Calculated properties

* one Zn atom on free-standing graphene with a four-atom hole (one C and its three neighbours) whose 6 rim atoms each carry one H: r2SCAN+rVV10 (remark: not checked against measurements) ΔE‡ for passage through the sheet, relative to the landing site 1.48 eV
* Ge(100)-(2×1):Cl with one Cl on each dimer atom, etch step (*Ge)2GeCl2 + Cl2(g) → (*Ge)GeCl3 + *GeCl (Cl2 breaking the Ge-Ge back bond; once the site has reacted with 1 Cl2), lateral cell area of 1.28 nm²: HSE06-D3(BJ)//r2SCAN+rVV10 (remark: not checked against measurements; includes the strain of a crowded layer) adsorption energy E_ads prior to reaction, with negative values for exothermic adsorption -0.24 eV, product energy with respect to the separated reactants -2.10 eV
* rutile (TiO2), defect pair of interstitial H and interstitial H (H_{i}–H_{i}), charge +1, spin 1/2, about C1 symmetry, nucleus: O with 3 Ti at 1.89 to 2.04 Å, 2.04 Å from the atom with the most spin: HSE06 (remark: this charge is never the stable one) PAW-sphere p spin population of the atom -0.008 electrons
* Fe (Im-3m), in shear on (110) along [1-10], other stresses relaxed: PBEsol frequency of the softest non-translational phonon mode in a small supercell under 21% shear strain (negative values denote imaginary modes) 3.58 THz